Computed values

Calculations on antipolar Pbca-HfO2 with 3.12% of the host cations replaced by strontium and 1.56% of the oxygen sites left vacant to compensate (clamped to the polar phase's (111) plane at 0% biaxial strain, in its own lowest orientation, one quasi-random Hf31SrO63 cell) with r²SCAN (remark: not checked against measurements) yield a shortest cell edge in the pseudocubic setting of 5.027 Å, an intermediate pseudocubic lattice constant of 5.088 Å and a maximum pseudocubic lattice parameter of 5.252 Å.
Calculations on t-Hf0.5Zr0.5O2 (space group P42/nmc) co-doped with 12.5% Y and 6.25% Ge on cation sites plus 3.12% compensating V_O per O site (stress-free, one quasi-random Hf13Zr13Y4Ge2O62 cell) with PBEsol (remark: not checked against measurements) yield a shortest cell edge in the pseudocubic setting of 5.077 Å, an intermediate pseudocubic lattice constant of 5.109 Å and a maximum pseudocubic lattice parameter of 5.136 Å.
With r²SCAN+rVV10, we obtain for antipolar Pbca-Hf0.5Zr0.5O2 with 6.25% of the host cations replaced by lanthanum and 1.56% of the oxygen sites left vacant to compensate (clamped to the polar phase's (111) plane at -1% biaxial strain, in its own lowest orientation, one quasi-random Hf15Zr15La2O63 cell) (remark: not checked against measurements) a shortest cell edge in the pseudocubic setting of 5.023 Å, an intermediate pseudocubic lattice constant of 5.085 Å and a maximum pseudocubic lattice parameter of 5.253 Å.
Calculations on antipolar orthorhombic HfO2 (space group Pbca) in which lanthanum and gadolinium substitute for 6.25% and 6.25% of the cations, respectively, and 3.12% of the oxygen sites are left empty to compensate (stress-free, one quasi-random Hf28La2Gd2O62 cell) with r²SCAN+rVV10 (remark: not checked against measurements) yield a shortest cell edge in the pseudocubic setting of 5.106 Å, an intermediate pseudocubic lattice constant of 5.118 Å and a maximum pseudocubic lattice parameter of 5.235 Å.
With r²SCAN, we obtain for HfO2, tetragonal, S.G. P42/nmc, 6.25% of cation sites occupied by Si (stress-free, one quasi-random Hf30Si2O64 cell) (remark: not checked against measurements; the tetragonal cell is distorted, and is tetragonal only on average) a shortest cell edge in the pseudocubic setting of 5.037 Å, an intermediate pseudocubic lattice constant of 5.053 Å and a maximum pseudocubic lattice parameter of 5.212 Å.
Calculations on the P21/c monoclinic phase of ZrO2 with Li dopants at 6.25% of cation sites and charge-neutralizing O vacancies at 4.69% of sites (stress-free, one quasi-random Zr30Li2O61 cell) with LDA (remark: not checked against measurements) yield a shortest cell edge in the pseudocubic setting of 5.102 Å, an intermediate pseudocubic lattice constant of 5.133 Å and a maximum pseudocubic lattice parameter of 5.262 Å.
Calculations on monoclinic P21/c ZrO2 co-doped with Ba (3.12%) and Nb (6.25%) on the cation sublattice (stress-free, one quasi-random Zr29Nb2BaO64 cell) with PBEsol (remark: not checked against measurements) yield a shortest cell edge in the pseudocubic setting of 5.139 Å, an intermediate pseudocubic lattice constant of 5.226 Å and a maximum pseudocubic lattice parameter of 5.290 Å.
Calculations on antipolar orthorhombic (Pbca) HfO2 with Al on 6.25% of the cation sites, Ce on 3.12% of the cation sites and compensating vacancies on 1.56% of the O sites (stress-free, one quasi-random Hf29Al2CeO63 cell) with r²SCAN (remark: not checked against measurements) yield a shortest cell edge in the pseudocubic setting of 5.010 Å, an intermediate pseudocubic lattice constant of 5.049 Å and a maximum pseudocubic lattice parameter of 5.209 Å.
With HSE06, we obtain for Be-doped tetragonal (P42/nmc) Hf0.5Zr0.5O2 with Be on 6.25% of cation sites and compensating vacancies on 3.12% of O sites (stress-free, one quasi-random Hf15Zr15Be2O62 cell) (remark: not checked against measurements; the tetragonal cell is distorted, and is tetragonal only on average) a shortest cell edge in the pseudocubic setting of 5.074 Å, an intermediate pseudocubic lattice constant of 5.080 Å and a maximum pseudocubic lattice parameter of 5.195 Å.
Calculations on tetragonal (P42/nmc) ZrO2 (clamped to the polar phase's (011) plane at -3% biaxial strain, in its own lowest orientation) with PBEsol (remark: not checked against measurements) yield a shortest cell edge in the pseudocubic setting of 5.059 Å, an intermediate pseudocubic lattice constant of 5.099 Å and a maximum pseudocubic lattice parameter of 5.181 Å.
With PBEsol, we obtain for Gd+Ta co-substituted HfO2 with the tetragonal P42/nmc structure (cation-site fractions: 12.5% Gd, 12.5% Ta) (stress-free, one quasi-random Hf24Gd4Ta4O64 cell) (remark: not checked against measurements) a shortest cell edge in the pseudocubic setting of 5.094 Å, an intermediate pseudocubic lattice constant of 5.105 Å and a maximum pseudocubic lattice parameter of 5.164 Å.
With r²SCAN+rVV10, we obtain for monoclinic (P21/c) Hf0.5Zr0.5O2 with Ga on 12.5% of the cation sites and compensating vacancies on 3.12% of the O sites (clamped to the polar phase's (111) plane at -2% biaxial strain, in its own lowest orientation, one quasi-random Hf14Zr14Ga4O62 cell) (remark: not checked against measurements; the monoclinic phase is strongly distorted) a shortest cell edge in the pseudocubic setting of 5.044 Å, an intermediate pseudocubic lattice constant of 5.119 Å and a maximum pseudocubic lattice parameter of 5.321 Å.
Calculations on the P21/c monoclinic phase of Hf0.5Zr0.5O2 with Mg dopants at 3.12% of cation sites and charge-neutralizing O vacancies at 1.56% of sites (clamped to the polar phase's (001) plane at +2% biaxial strain, in its own lowest orientation, one quasi-random Zr16Hf15MgO63 cell) with PBEsol (remark: not checked against measurements) yield a shortest cell edge in the pseudocubic setting of 5.132 Å, an intermediate pseudocubic lattice constant of 5.134 Å and a maximum pseudocubic lattice parameter of 5.339 Å.
Calculations on antipolar orthorhombic Pbca Hf0.25Zr0.75O2 with an uncompensated oxygen-vacancy concentration of 1.56% of O sites (stress-free, one quasi-random Zr24Hf8O63 cell) with LDA (remark: not checked against measurements) yield a shortest cell edge in the pseudocubic setting of 4.978 Å, an intermediate pseudocubic lattice constant of 5.013 Å and a maximum pseudocubic lattice parameter of 5.203 Å.
Calculations on polar orthorhombic (Pca21) HfO2 with Ca on 3.12% of the cation sites and compensating vacancies on 1.56% of the O sites (clamped to the polar phase's (111) plane at -3% biaxial strain, in its own lowest orientation, one quasi-random Hf31CaO63 cell) with r²SCAN (remark: not checked against measurements) yield a shortest cell edge in the pseudocubic setting of 4.998 Å, an intermediate pseudocubic lattice constant of 5.024 Å and a maximum pseudocubic lattice parameter of 5.184 Å.
With HSE06, we obtain for monoclinic ZrO2 (P21/c) with 3.12% of its metal sites occupied by Si and 1.56% of its O sites empty, the vacancies being uncompensated (stress-free, one quasi-random Zr31SiO63 cell) (remark: not checked against measurements) a shortest cell edge in the pseudocubic setting of 5.141 Å, an intermediate pseudocubic lattice constant of 5.163 Å and a maximum pseudocubic lattice parameter of 5.336 Å.
With PBEsol, we obtain for Ti-doped antipolar orthorhombic Pbca ZrO2 with 25% of the cation sites occupied by Ti (stress-free, one quasi-random Zr24Ti8O64 cell) (remark: not checked against measurements) a shortest cell edge in the pseudocubic setting of 4.937 Å, an intermediate pseudocubic lattice constant of 5.004 Å and a maximum pseudocubic lattice parameter of 5.177 Å.
Calculations on Ca-substituted polar orthorhombic Hf0.5Zr0.5O2 with Ca on 3.12% of cation sites and 1.56% of the O sites vacant to compensate it (clamped to the polar phase's (001) plane at +1% biaxial strain, in its own lowest orientation, one quasi-random Zr16Hf15CaO63 cell) with PBEsol (remark: not checked against measurements) yield a shortest cell edge in the pseudocubic setting of 5.015 Å, an intermediate pseudocubic lattice constant of 5.089 Å and a maximum pseudocubic lattice parameter of 5.297 Å.
With r²SCAN, we obtain for antipolar Pbca-Hf0.5Zr0.5O2 with 6.25% of the host cations replaced by scandium and 1.56% of the oxygen sites left vacant to compensate (clamped to the polar phase's (001) plane at 0% biaxial strain, in its own lowest orientation, one quasi-random Hf15Zr15Sc2O63 cell) (remark: not checked against measurements) a shortest cell edge in the pseudocubic setting of 5.035 Å, an intermediate pseudocubic lattice constant of 5.051 Å and a maximum pseudocubic lattice parameter of 5.257 Å.
Calculations on centrosymmetric orthorhombic (Pbcn) HfO2 with Te dopants on 12.5% of the metal sites (stress-free, one quasi-random Hf28Te4O64 cell) with PBEsol (remark: not checked against measurements) yield a shortest cell edge in the pseudocubic setting of 4.986 Å, an intermediate pseudocubic lattice constant of 5.209 Å and a maximum pseudocubic lattice parameter of 5.635 Å.
With r²SCAN+rVV10, we obtain for HfO2 in the monoclinic P21/c structure, Y content 6.25% of cation sites, oxygen-vacancy content 1.56% compensating and 3.12% uncompensated, per oxygen site (stress-free, one quasi-random Hf30Y2O61 cell) (remark: not checked against measurements) a shortest cell edge in the pseudocubic setting of 5.110 Å, an intermediate pseudocubic lattice constant of 5.196 Å and a maximum pseudocubic lattice parameter of 5.261 Å.
With HSE06, we obtain for tin-doped tetragonal HfO2 (P42/nmc) with 6.25% of cation sites taken by Sn and 1.56% of O sites empty without charge compensation (stress-free, one quasi-random Hf30Sn2O63 cell) (remark: not checked against measurements; the tetragonal cell is distorted, and is tetragonal only on average) a shortest cell edge in the pseudocubic setting of 5.073 Å, an intermediate pseudocubic lattice constant of 5.077 Å and a maximum pseudocubic lattice parameter of 5.207 Å.
With PBEsol, we obtain for tetragonal (P42/nmc) HfO2 with La on 6.25% of the cation sites and Nb on 6.25% of the cation sites (stress-free, one quasi-random Hf28La2Nb2O64 cell) (remark: not checked against measurements; the tetragonal cell is distorted, and is tetragonal only on average) a shortest cell edge in the pseudocubic setting of 5.088 Å, an intermediate pseudocubic lattice constant of 5.105 Å and a maximum pseudocubic lattice parameter of 5.186 Å.
With HSE06, we obtain for P21/c HfO2 with 12.5% Ce on the cation sublattice in a layered arrangement that sequentially fills neighboring cation planes normal to the polar-phase a axis (stress-free, Hf28Ce4O64 cell) (remark: not checked against measurements) a shortest cell edge in the pseudocubic setting of 5.183 Å, an intermediate pseudocubic lattice constant of 5.209 Å and a maximum pseudocubic lattice parameter of 5.351 Å.
With r²SCAN, we obtain for germanium-doped tetragonal Hf0.5Zr0.5O2 (P42/nmc) with 3.12% of cation sites taken by Ge and 1.56% of O sites empty without charge compensation (stress-free, one quasi-random Zr16Hf15GeO63 cell) (remark: not checked against measurements; the tetragonal cell is distorted, and is tetragonal only on average) a shortest cell edge in the pseudocubic setting of 5.083 Å, an intermediate pseudocubic lattice constant of 5.088 Å and a maximum pseudocubic lattice parameter of 5.212 Å.
With r²SCAN+rVV10, we obtain for tetragonal (P42/nmc) HfO2 with Al on 12.5% of the cation sites and F on 6.25% of the anion sites (stress-free, one quasi-random Hf28Al4O60F4 cell) (remark: not checked against measurements; the tetragonal cell is distorted, and is tetragonal only on average) a shortest cell edge in the pseudocubic setting of 5.002 Å, an intermediate pseudocubic lattice constant of 5.037 Å and a maximum pseudocubic lattice parameter of 5.191 Å.
With r²SCAN, we obtain for HfO2 in the polar orthorhombic Pca2_1 phase (clamped to the polar phase's (001) plane at +2% biaxial strain, in its own lowest orientation) (remark: not checked against measurements) a shortest cell edge in the pseudocubic setting of 4.975 Å, an intermediate pseudocubic lattice constant of 5.130 Å and a maximum pseudocubic lattice parameter of 5.352 Å.
With LDA, we obtain for La-doped tetragonal (P42/nmc) HfO2 with La on 6.25% of cation sites and compensating vacancies on 1.56% of O sites (clamped to the polar phase's (111) plane at +2% biaxial strain, in its own lowest orientation, one quasi-random Hf30La2O63 cell) (remark: not checked against measurements; the tetragonal cell is distorted, and is tetragonal only on average) a shortest cell edge in the pseudocubic setting of 5.073 Å, an intermediate pseudocubic lattice constant of 5.101 Å and a maximum pseudocubic lattice parameter of 5.159 Å.
With HSE06, we obtain for tetragonal P42/nmc HfO2 co-doped with Nb on 6.25% of cation sites and N on 3.12% of anion sites (stress-free, one quasi-random Hf30Nb2O62N2 cell) (remark: not checked against measurements; the tetragonal cell is distorted, and is tetragonal only on average) a shortest cell edge in the pseudocubic setting of 5.067 Å, an intermediate pseudocubic lattice constant of 5.089 Å and a maximum pseudocubic lattice parameter of 5.231 Å.
With PBEsol, we obtain for antipolar orthorhombic (Pbca) HfO2 with In on 3.12% of the cation sites and Nb on 3.12% of the cation sites (stress-free, one quasi-random Hf30InNbO64 cell) (remark: not checked against measurements) a shortest cell edge in the pseudocubic setting of 4.990 Å, an intermediate pseudocubic lattice constant of 5.047 Å and a maximum pseudocubic lattice parameter of 5.217 Å.
Calculations on the P21/c monoclinic phase of ZrO2 with Co dopants at 9.38% of cation sites and charge-neutralizing O vacancies at 4.69% of sites (stress-free, one quasi-random Zr29Co3O61 cell) with r²SCAN+rVV10 (remark: not checked against measurements) yield a shortest cell edge in the pseudocubic setting of 5.144 Å, an intermediate pseudocubic lattice constant of 5.156 Å and a maximum pseudocubic lattice parameter of 5.306 Å.
Calculations on germanium-doped tetragonal ZrO2 (P42/nmc) with 6.25% of cation sites taken by Ge and 1.56% of O sites empty without charge compensation (stress-free, one quasi-random Zr30Ge2O63 cell) with r²SCAN (remark: not checked against measurements) yield a shortest cell edge in the pseudocubic setting of 5.088 Å, an intermediate pseudocubic lattice constant of 5.089 Å and a maximum pseudocubic lattice parameter of 5.226 Å.